DFT results

compound & case & method & remark & κ$_{⊥}$ (static, perpendicular to c, fixed strain) & κ$_{33}$ (static, fixed strain) \\
\hline
wurtzite-structure GaN with 16.7% of its cation sites occupied by Sb & stress-free, one quasi-random Ga40Sb8N48 cell & LDA & not checked against measurements; the gap is narrow, which makes responses unsure & 19.38 & 21.41 \\